Computed values

| compound | symmetry | functional | lattice constant a [Å] | lattice constant c [Å] |
|---|---|---|---|---|
| Nb<sub>2</sub>NiAl<sub>3</sub> | P6<sub>3</sub>/mmc | DFT (r2SCAN) | 5.126 | 7.795 |
| Mn<sub>2</sub>InTaO<sub>6</sub> | R3 | DFT (r2SCAN) | 5.364 | 14.21 |